Simulation summary

FePt3 in P4/mmm, +1.5% biaxial strain in the (001) plane, other dimensions held by SevenNet-l3i5 (machine-learned potential) → energy relative to the unstrained cell 12.47 meV/atom, mean in-plane stress, positive in tension 8.378 GPa
TaSbSe5 in I4mm by DFT-PBEsol → volume 44.7 Å³/atom
ordered BaHf0.5Zr0.5O3 in P4/mmm, No. 123, under biaxial strain of -0.8% in the (110) plane by DFT-PBEsol → lattice constant a 4.159 Å, lattice constant c 8.263 Å, density 7.441 g/cm³, mean distance to the nearest neighbour 2.240 Å, shortest distance from Ba to its first shell of neighbours 2.921 Å, longest distance from Ba to its first shell of neighbours 2.960 Å
Sb2POF in P4/nmm by SevenNet-0 (machine-learned potential) → formation energy -0.94 eV/atom